RPA@r2SCAN run on tetragonal CaF2 in P4_2/mnm finished: energy difference ΔE with respect to the fluorite structure = 81.00 meV atom⁻¹
r2SCAN run on cubic BaF2 in Fm-3m, started as C2/m finished: energy difference ΔE with respect to the fluorite structure = 0.000 meV atom⁻¹